{"formula": "MgZnO2", "sg": "Pna21", "case": "(010) surface plane, MgZnO2 termination above MgZnO2, pattern: 2 of 2 that end so, from the bulk band edges", "xc": "r2SCAN", "E_vac − E_CBM [eV]": 3.40}
{"formula": "alpha-CsHF2", "sg": "I4/mcm", "case": "(101) surface, ending in half a plane of Cs over F, from the bulk band edges", "xc": "HSE06", "E_vac − E_CBM [eV]": -0.41}
{"formula": "ZrP2S8", "sg": "P-4n2", "case": "(001) surface, ending in half a plane of S over P, from the bulk band edges", "xc": "HSE06", "E_vac − E_CBM [eV]": 4.26}
{"formula": "BaAs2", "sg": "Pc", "case": "(001) surface, ending in BaAs over As, from the bulk band edges", "xc": "HSE06", "E_vac − E_CBM [eV]": 3.37}
{"formula": "Zn3Mn3O8", "sg": "C2/m", "case": "(001) surface plane, Zn termination above O, from the bulk band edges", "xc": "HSE06", "E_vac − E_CBM [eV]": 5.07}
{"formula": "Sr4SnO6", "sg": "R-3c", "case": "(02-21) surface plane, O termination above Sr2O (out of Sr2O2) and O, from the bulk band edges", "xc": "r2SCAN", "E_vac − E_CBM [eV]": 1.03}
{"formula": "AlV3O9", "sg": "C2/c", "case": "(100) surface plane, a half layer of Al termination above O, from the bulk band edges", "xc": "HSE06", "E_vac − E_CBM [eV]": 5.38}
{"formula": "Ga8BiAs7", "sg": "F-43m", "case": "(100) surface plane, a half layer of Ga termination above BiAs3, 4 Ga and 4 As, from the bulk band edges", "xc": "HSE06", "E_vac − E_CBM [eV]": 3.71}
{"formula": "SrCo(CO3)2", "sg": "P-1", "case": "(011) surface plane, O termination above O and C, from the bulk band edges", "xc": "r2SCAN+U", "E_vac − E_CBM [eV]": 2.33}
{"formula": "Ba5As3", "sg": "P63/mcm", "case": "(10-11) surface plane, Ba termination above As, from the bulk band edges", "xc": "r2SCAN+rVV10", "E_vac − E_CBM [eV]": 2.63}
{"formula": "potassium monophosphide (KP)", "sg": "P212121", "case": "(010) surface plane, K termination above P and K, from the bulk band edges", "xc": "HSE06", "E_vac − E_CBM [eV]": 0.29}
{"formula": "Ca2CoIrO6", "sg": "P21/c", "case": "(010) surface plane, O termination above O, pattern: 1 of 2 that end so, from the bulk band edges", "xc": "r2SCAN+U", "E_vac − E_CBM [eV]": 5.43}